formula	system	method	remark	¹⁷O C_Q [MHz]
InGaZnO₄ in the amorphous phase	O atom (bonded to 1 In, 1 Ga and 1 Zn; 2.84 Å from the defect) at an O vacancy (charge 0; the missing O was bonded to 3 In and 1 Zn; nearest metals In at 1.7 Å, Zn at 1.7 Å, In at 2.3 Å, In at 2.6 Å and Ga at 3.6 Å)	LAK on r2SCAN geometries	such values missed their lab check; a learned potential made the glass	4.79